Simulation summary

Al4CoMgO8 (F-43m) | DFT-PBEsol | total magnetic moment per atom 0.21 Bohr magnetons per atom